First-principles data

DFT-r2SCAN run on amorphous In-Ga-Zn oxide (In:Ga:Zn = 2:3:1), O atom (neighbours Ga at 1.84 Å (which has 4 O), In at 2.04 Å (6 O), In at 2.13 Å (6 O); 2.95 Å from the defect) at an O vacancy holding one H (charge +1; as H on metal; the missing O was bonded to 1 In and 2 Ga; nearest metals Ga at 1.8 Å, In at 2.2 Å, Ga at 2.9 Å, Ga at 3.4 Å and Ga at 3.6 Å) (remark: such values missed their lab check; a learned potential made the glass; includes a lasting rearrangement of the glass) finished: C_Q(¹⁷O) = 5.44 MHz, quadrupolar asymmetry parameter η_Q = 0.22
LAK on r2SCAN geometries run on amorphous phase of In-Ga-Zn-O with 2:1:2 cation stoichiometry, O atom (bonded to 2 In and 1 Ga; 3.37 Å from the defect) at an O vacancy (charge 0; the missing O was bonded to 3 In; nearest metals In at 1.8 Å, In at 1.9 Å, In at 2.5 Å, In at 3.2 Å and Zn at 3.5 Å) (remark: such values missed their lab check; a learned potential made the glass) finished: C_Q(¹⁷O) = 3.39 MHz
LAK on r2SCAN geometries run on amorphous phase of In-Ga-Zn-O with 1:1:2 cation stoichiometry, O atom (bonded to 1 Ga and 2 Zn; 3.94 Å from the defect) at an O vacancy holding one H (charge +1; as H on metal; the missing O was bonded to 2 In and 2 Zn; nearest metals Zn at 1.8 Å, In at 2.1 Å, In at 2.3 Å, Zn at 2.5 Å and In at 3.1 Å) (remark: such values missed their lab check; a learned potential made the glass; the sign means little, as η is near 1) finished: C_Q(¹⁷O) = -4.08 MHz
DFT-r2SCAN run on amorphous InGaZnO4 (a-InGaZnO4), O atom (bonded to 2 In and 1 Ga at 1.93 to 2.20 Å), defect-free, melt-quenched sample 4 (remark: such values missed their lab check; a learned potential made the glass) finished: C_Q(¹⁷O) = 4.40 MHz, quadrupolar asymmetry parameter η_Q = 0.48
DFT-r2SCAN run on amorphous phase of In-Ga-Zn-O with 1:3:6 cation stoichiometry, O atom (bonded to 1 Ga and 3 Zn at 1.89 to 2.05 Å), defect-free, melt-quenched sample 2 (remark: such values missed their lab check; a learned potential made the glass) finished: C_Q(¹⁷O) = -1.86 MHz, quadrupolar asymmetry parameter η_Q = 0.57
r2SCAN with semicore states run on amorphous phase of In-Ga-Zn-O with 1:1:4 cation stoichiometry, O atom (bonded to 2 In, 1 Ga and 1 Zn at 1.89 to 2.37 Å), defect-free, melt-quenched sample 3 (remark: such values missed their lab check; a learned potential made the glass) finished: C_Q(¹⁷O) = -1.61 MHz
LAK on r2SCAN geometries run on a-InZnO (In:Zn = 1:1), O atom (bonded to 1 In and 3 Zn at 1.92 to 2.21 Å), defect-free, melt-quenched sample 4 (remark: such values missed their lab check; a learned potential made the glass) finished: C_Q(¹⁷O) = 2.62 MHz
LAK on r2SCAN geometries run on amorphous Ga-Zn oxide (Ga:Zn = 5:1), O atom (bonded to 3 Ga at 1.84 to 1.92 Å), defect-free, quenched sample 1 (remark: such values missed their lab check; a learned potential made the glass) finished: C_Q(¹⁷O) = 4.58 MHz
HSE06 on r2SCAN geometries run on amorphous phase of In-Ga-Zn-O with 3:1:2 cation stoichiometry, O atom (bonded to 1 In, 1 Ga and 2 Zn at 1.87 to 2.20 Å) (the higher in coupling of 2 such), defect-free, melt-quenched sample 6 (remark: such values missed their lab check; a learned potential made the glass) finished: C_Q(¹⁷O) = 2.06 MHz
HSE06 on r2SCAN geometries run on a-InZnO (In:Zn = 1:2), O atom (bonded to 4 Zn at 1.95 to 2.11 Å), defect-free, melt-quenched sample 1 (remark: such values missed their lab check; a learned potential made the glass) finished: C_Q(¹⁷O) = 3.25 MHz
HSE06 on r2SCAN geometries run on amorphous phase of In-Ga-Zn-O with 3:1:1 cation stoichiometry, O atom (bonded to 4 In; 3.62 Å from the defect) at an O vacancy (charge +2; the missing O was bonded to 2 In and 1 Ga; nearest metals Ga at 1.9 Å, In at 2.2 Å, In at 2.2 Å, In at 3.4 Å and In at 3.8 Å) (remark: such values missed their lab check; a learned potential made the glass; includes a lasting rearrangement of the glass) finished: C_Q(¹⁷O) = 3.05 MHz
LAK on r2SCAN geometries run on amorphous phase of In-Ga-Zn-O with 1:3:2 cation stoichiometry, O atom (bonded to 2 Ga and 1 Zn; 3.42 Å from the defect) at interstitial H (charge -1; as a hydroxyl; nearest metals Zn at 2.4 Å, In at 2.7 Å, Ga at 2.7 Å, Zn at 2.7 Å and In at 2.8 Å) (remark: such values missed their lab check; a learned potential made the glass; metals trap two of the electrons, and in HSE06 such forms are almost never as stable as charge +1; includes a lasting rearrangement of the glass) finished: C_Q(¹⁷O) = -5.14 MHz
HSE06 on r2SCAN geometries run on a-InGaO (In:Ga = 1:5), O atom (bonded to 1 In and 2 Ga; to 1 In and 3 Ga without the defect; 2.19 Å from the defect) at an O vacancy (charge +2; the missing O was bonded to 1 In and 2 Ga; nearest metals Ga at 2.0 Å, In at 2.4 Å, Ga at 2.5 Å, Ga at 3.4 Å and Ga at 3.7 Å) (remark: such values missed their lab check; a learned potential made the glass; the structure isn't a minimum in HSE06; includes a lasting rearrangement of the glass) finished: C_Q(¹⁷O) = 4.68 MHz
HSE06 on r2SCAN geometries run on amorphous In2O3 (a-In2O3), O atom (bonded to 4 In; 2.56 Å from the defect) at an O vacancy (charge +2; the missing O was bonded to 4 In; nearest metals In at 2.3 Å, In at 2.5 Å, In at 2.5 Å, In at 2.6 Å and In at 3.1 Å) (remark: such values missed their lab check; a learned potential made the glass) finished: C_Q(¹⁷O) = 1.98 MHz
DFT-r2SCAN run on amorphous phase of In-Ga-Zn-O with 2:1:1 cation stoichiometry, O atom (bonded to 1 In, 1 Ga and 2 Zn; 2.91 Å from the defect) at interstitial H (charge +1; as a hydroxyl; nearest metals Zn at 2.2 Å, Ga at 2.4 Å, Zn at 2.4 Å, In at 2.6 Å and In at 2.8 Å) (remark: such values missed their lab check; a learned potential made the glass; the sign means little, as η is near 1) finished: C_Q(¹⁷O) = 2.72 MHz, quadrupolar asymmetry parameter η_Q = 0.95
LAK on r2SCAN geometries run on amorphous phase of In-Ga-Zn-O with 5:1:3 cation stoichiometry, O atom (bonded to 1 In, 1 Ga and 1 Zn; 2.78 Å from the defect) at interstitial H (charge -1; as a hydroxyl; nearest metals Zn at 2.4 Å, Ga at 2.5 Å, In at 2.6 Å, In at 2.7 Å and In at 2.8 Å) (remark: such values missed their lab check; a learned potential made the glass; metals trap two of the electrons, and in HSE06 such forms are almost never as stable as charge +1) finished: C_Q(¹⁷O) = 4.32 MHz
DFT-r2SCAN run on amorphous phase of In-Ga-Zn-O with 3:2:1 cation stoichiometry, O atom (bonded to 3 In and 1 Ga; 2.97 Å from the defect) at interstitial H (charge -1; as a hydroxyl; nearest metals Zn at 2.5 Å, Ga at 2.5 Å, In at 2.7 Å, In at 2.8 Å and Ga at 3.0 Å) (remark: such values missed their lab check; a learned potential made the glass; metals trap two of the electrons, and in HSE06 such forms are almost never as stable as charge +1; the sign means little, as η is near 1) finished: C_Q(¹⁷O) = 2.06 MHz, quadrupolar asymmetry parameter η_Q = 0.95
DFT-r2SCAN run on amorphous phase of In-Ga-Zn-O with 4:1:1 cation stoichiometry, O atom (bonded to 3 In and 1 Ga at 1.92 to 2.35 Å), defect-free, melt-quenched sample 3 (remark: such values missed their lab check; a learned potential made the glass) finished: C_Q(¹⁷O) = -2.75 MHz, quadrupolar asymmetry parameter η_Q = 0.80
LAK on r2SCAN geometries run on amorphous Ga2O3 (a-Ga2O3), O atom (neighbours Ga at 1.85 Å (which has 4 O), Ga at 1.86 Å (3 O), Ga at 1.95 Å (5 O); 2.91 Å from the defect) at an O vacancy holding one H (charge +1; as H on metal; the missing O was bonded to 3 Ga; nearest metals Ga at 1.7 Å, Ga at 2.5 Å, Ga at 2.6 Å, Ga at 3.6 Å and Ga at 3.6 Å) (remark: such values missed their lab check; a learned potential made the glass; includes a lasting rearrangement of the glass) finished: C_Q(¹⁷O) = 5.93 MHz, quadrupolar asymmetry parameter η_Q = 0.13
LAK on r2SCAN geometries run on a-GaZnO (Ga:Zn = 1:2), O atom (bonded to 4 Zn; 3.59 Å from the defect) at an O vacancy holding two H (charge +2; as one H on metal and a hydroxyl; the missing O was bonded to 1 Ga and 3 Zn; nearest metals Ga at 1.9 Å, Zn at 1.9 Å, Zn at 2.1 Å, Zn at 2.8 Å and Zn at 3.3 Å) (remark: such values missed their lab check; a learned potential made the glass) finished: C_Q(¹⁷O) = 1.75 MHz
HSE06 on r2SCAN geometries run on a-InGaO (In:Ga = 3:1), O atom (bonded to 3 In; 2.81 Å from the defect) at interstitial H (charge +1; as a hydroxyl; nearest metals In at 2.5 Å, In at 2.7 Å, In at 2.7 Å, In at 2.9 Å and In at 3.0 Å) (remark: such values missed their lab check; a learned potential made the glass; includes a lasting rearrangement of the glass; the sign means little, as η is near 1) finished: C_Q(¹⁷O) = 4.29 MHz
HSE06 on r2SCAN geometries run on a-GaZnO (Ga:Zn = 1:1), O atom (bonded to 3 Ga at 1.85 to 1.89 Å) (the lower in coupling of 2 such), defect-free, melt-quenched sample 1 (remark: such values missed their lab check; a learned potential made the glass) finished: C_Q(¹⁷O) = 4.30 MHz
DFT-r2SCAN run on amorphous phase of In-Ga-Zn-O with 10:1:1 cation stoichiometry, O atom (bonded to 2 In and 2 Zn at 1.89 to 2.23 Å), defect-free, melt-quenched sample 3 (remark: such values missed their lab check; a learned potential made the glass) finished: C_Q(¹⁷O) = -1.14 MHz, quadrupolar asymmetry parameter η_Q = 0.81
LAK on r2SCAN geometries run on amorphous In-Ga-Zn oxide (In:Ga:Zn = 5:1:6), O atom (neighbours Ga at 2.02 Å (which has 4 O), Zn at 2.03 Å (4 O), In at 2.14 Å (5 O), In at 2.15 Å (5 O); 2.39 Å from the defect) at an O vacancy (charge 0; the missing O was bonded to 1 In, 1 Ga and 2 Zn; nearest metals Ga at 1.7 Å, In at 1.8 Å, Zn at 1.9 Å, Zn at 2.8 Å and Zn at 2.9 Å) (remark: such values missed their lab check; a learned potential made the glass) finished: C_Q(¹⁷O) = 2.29 MHz, quadrupolar asymmetry parameter η_Q = 0.78